{"compound": "rhombohedral Pb4Sn3Se2Te5", "space_group": "R3m, No. 160", "method": "N12", "remark": "doubtful: it includes the strain energy of another functional's geometry", "enthalpy of formation [eV per atom]": -0.33}
{"compound": "rhombohedral Y4Zn2Al intermetallic", "space_group": "R-3m, No. 166", "method": "HSE06", "enthalpy of formation [eV per atom]": -0.26}